Calculated properties

Q: What does CCSD(T)//ωB97X-D3(BJ) give for the gas-phase ion-pair formation e⁻ + LaCl2(OtBu) → LaCl2⁺ + OtBu⁻ + e⁻ (remark: not checked against measurements)?
A: The thermochemical threshold Eth(0 K) is 9.28 eV.